{"compound": "ZrRhZn", "space_group": "Cmcm", "method": "r2SCAN+rVV10", "calculated density [g/cm^3]": 8.64, "E_hull (compound itself excluded from the hull) [meV/atom]": -35, "E_coh [eV atom⁻¹]": 5.22, "DOS at the Fermi level [per eV per atom]": 0.47}
{"compound": "CsNi2S2", "space_group": "I4/mmm", "method": "DFT (PBE)", "calculated density [g/cm^3]": 4.99, "E_hull (compound itself excluded from the hull) [meV/atom]": 84, "E_coh [eV atom⁻¹]": 3.87, "DOS at the Fermi level [per eV per atom]": 1.02}
{"compound": "Te2I", "space_group": "C2/m", "method": "rev-vdW-DF2", "calculated density [g/cm^3]": 5.75, "experiment": "Te2I (orthorhombic, Pnma): density 5.88 g/cm³"}
{"compound": "RaAgAs", "space_group": "P4/nmm", "method": "r2SCAN+rVV10", "calculated density [g/cm^3]": 7.92, "E_coh [eV atom⁻¹]": 3.35, "DOS at the Fermi level [per eV per atom]": 0.017}
{"compound": "LuSI", "space_group": "Pmmn", "method": "r2SCAN+rVV10", "calculated density [g/cm^3]": 5.75, "E_hull (compound itself excluded from the hull) [meV/atom]": -18, "E_coh [eV atom⁻¹]": 5.04, "experiment": "LuSI (hexagonal): density 5.7 g/cm³ (X-ray density)"}
{"compound": "FeBe3", "space_group": "Pm-3m", "method": "DFT (PBE)", "calculated density [g/cm^3]": 4.03, "E_hull (compound itself excluded from the hull) [meV/atom]": 3, "E_coh [eV atom⁻¹]": 4.23, "DOS at the Fermi level [per eV per atom]": 0.28}
{"compound": "δ-AlO(OH)", "space_group": "Pmn21", "method": "r2SCAN+rVV10", "calculated density [g/cm^3]": 3.56, "E_hull (compound itself excluded from the hull) [meV/atom]": 22, "E_coh [eV atom⁻¹]": 5.47, "experiment": "density 3.533 g/cm³ (δ)"}
{"compound": "Cs2Zn8O9", "space_group": "R-3m", "method": "r2SCAN+rVV10", "calculated density [g/cm^3]": 5.32, "E_coh [eV atom⁻¹]": 3.65}
{"compound": "LaCuS2", "space_group": "P21/c", "method": "DFT (r2SCAN)", "calculated density [g/cm^3]": 5.34, "E_hull (compound itself excluded from the hull) [meV/atom]": -36, "E_coh [eV atom⁻¹]": 5.12, "experiment": "density 5.29 g/cm³ (monoclinic, single crystal, directly measured density)"}
{"compound": "Ca4Al3Si3", "space_group": "P-3m1", "method": "DFT (r2SCAN)", "calculated density [g/cm^3]": 2.16, "E_hull (compound itself excluded from the hull) [meV/atom]": 101, "E_coh [eV atom⁻¹]": 3.70, "DOS at the Fermi level [per eV per atom]": 0.56}
{"compound": "KCa2CuCl6", "space_group": "R3", "method": "rev-vdW-DF2", "calculated density [g/cm^3]": 2.46, "E_hull (compound itself excluded from the hull) [meV/atom]": 73}
{"compound": "KIr2Ge2", "space_group": "I4/mmm", "method": "DFT (r2SCAN)", "calculated density [g/cm^3]": 9.57, "E_coh [eV atom⁻¹]": 4.93, "DOS at the Fermi level [per eV per atom]": 0.40}
{"compound": "MgNi2Sn", "space_group": "Fm-3m", "method": "DFT (r2SCAN)", "calculated density [g/cm^3]": 7.58, "E_hull (compound itself excluded from the hull) [meV/atom]": 14, "E_coh [eV atom⁻¹]": 3.80, "DOS at the Fermi level [per eV per atom]": 0.48}
{"compound": "BaNiC", "space_group": "Pnma", "method": "DFT (r2SCAN)", "calculated density [g/cm^3]": 5.23, "E_coh [eV atom⁻¹]": 4.63, "DOS at the Fermi level [per eV per atom]": 0.132}
{"compound": "Y2O2S", "space_group": "Amm2", "method": "DFT (r2SCAN)", "calculated density [g/cm^3]": 4.54, "E_hull (compound itself excluded from the hull) [meV/atom]": 98, "E_coh [eV atom⁻¹]": 6.79, "experiment": "Y2O2S (P-3m1): density 4.86 g/cm³"}
{"compound": "body-centered tetragonal In", "method": "DFT (PBE)", "calculated density [g/cm^3]": 6.93, "E_coh [eV atom⁻¹]": 2.31, "DOS at the Fermi level [per eV per atom]": 0.45, "experiment": "density 7.31 g/cm³ (distorted ccp), cohesive energy 2.47 eV per atom (0 K, heat of sublimation)"}
{"compound": "NaScB2O5", "space_group": "P21/c", "method": "DFT (r2SCAN)", "calculated density [g/cm^3]": 2.86, "E_hull (compound itself excluded from the hull) [meV/atom]": -16, "E_coh [eV atom⁻¹]": 6.44}
{"compound": "Ag3Cd2", "space_group": "P-3m1", "method": "DFT (r2SCAN)", "calculated density [g/cm^3]": 9.75, "E_coh [eV atom⁻¹]": 2.16, "DOS at the Fermi level [per eV per atom]": 0.307}
{"compound": "Th2BiSb3", "space_group": "P-4m2", "method": "r2SCAN+rVV10", "calculated density [g/cm^3]": 9.55, "E_hull (compound itself excluded from the hull) [meV/atom]": 0, "E_coh [eV atom⁻¹]": 4.82, "DOS at the Fermi level [per eV per atom]": 0.31}
{"compound": "MnICl", "space_group": "Pmmn", "method": "r2SCAN+rVV10", "calculated density [g/cm^3]": 3.37, "E_hull (compound itself excluded from the hull) [meV/atom]": 268, "E_coh [eV atom⁻¹]": 3.05}
{"compound": "LaCo3", "space_group": "R-3m", "method": "DFT (r2SCAN)", "calculated density [g/cm^3]": 7.41, "E_hull (compound itself excluded from the hull) [meV/atom]": 280, "E_coh [eV atom⁻¹]": 4.28, "DOS at the Fermi level [per eV per atom]": 0.82}
{"compound": "SmAlO3 perovskite", "method": "DFT (r2SCAN)", "calculated density [g/cm^3]": 7.17, "E_hull (compound itself excluded from the hull) [meV/atom]": -39, "experiment": "density 7.18 g/cm³ (perovskite)"}
{"compound": "Pd9B", "space_group": "P-31m", "method": "DFT (PBEsol)", "calculated density [g/cm^3]": 11.53, "DOS at the Fermi level [per eV per atom]": 1.36}
{"compound": "MgMoO3", "space_group": "C2/m", "method": "DFT (r2SCAN)", "calculated density [g/cm^3]": 5.12, "E_hull (compound itself excluded from the hull) [meV/atom]": 91, "E_coh [eV atom⁻¹]": 5.54}
{"compound": "LuYTi4Si2", "space_group": "Amm2", "method": "DFT (r2SCAN)", "calculated density [g/cm^3]": 5.47, "E_hull (compound itself excluded from the hull) [meV/atom]": 23, "E_coh [eV atom⁻¹]": 5.09, "DOS at the Fermi level [per eV per atom]": 0.69}
{"compound": "SmVB4", "space_group": "Pbam", "method": "DFT (r2SCAN)", "calculated density [g/cm^3]": 6.52, "E_hull (compound itself excluded from the hull) [meV/atom]": 32, "DOS at the Fermi level [per eV per atom]": 0.19}
{"compound": "Ir4SnB4", "space_group": "P42/n", "method": "DFT (r2SCAN)", "calculated density [g/cm^3]": 13.36, "E_hull (compound itself excluded from the hull) [meV/atom]": 120, "E_coh [eV atom⁻¹]": 6.41, "DOS at the Fermi level [per eV per atom]": 0.27}
{"compound": "DyPdTl", "space_group": "P-62m", "method": "DFT (r2SCAN)", "calculated density [g/cm^3]": 11.95, "E_hull (compound itself excluded from the hull) [meV/atom]": -17, "DOS at the Fermi level [per eV per atom]": 0.75}
{"compound": "Ce2Ru2Al", "space_group": "Cmce", "method": "DFT (r2SCAN)", "calculated density [g/cm^3]": 8.26, "E_hull (compound itself excluded from the hull) [meV/atom]": 60, "E_coh [eV atom⁻¹]": 5.35, "DOS at the Fermi level [per eV per atom]": 1.17}
{"compound": "CaPb(BO3)2", "space_group": "R-3", "method": "r2SCAN+rVV10", "calculated density [g/cm^3]": 5.26, "E_hull (compound itself excluded from the hull) [meV/atom]": -8, "E_coh [eV atom⁻¹]": 5.90}
{"compound": "Tl2Ba2S3", "space_group": "I213", "method": "DFT (r2SCAN)", "calculated density [g/cm^3]": 5.90, "E_coh [eV atom⁻¹]": 3.96}
{"compound": "Rb2PtAs2", "space_group": "Cmcm", "method": "r2SCAN+rVV10", "calculated density [g/cm^3]": 5.73, "E_hull (compound itself excluded from the hull) [meV/atom]": -10, "E_coh [eV atom⁻¹]": 3.38}